Calculated properties

RPBE gives Ni at the Σ9 symmetric tilt boundary with GB plane (114) and tilt axis [1-10] in bcc Mo (area per solute atom of 0.84 nm²) (remark: the same calculation in r2SCAN missed its lab check) a lowest segregation energy, referenced to a substitutional site in bulk Mo (negative values favour segregation) of -1.28 eV.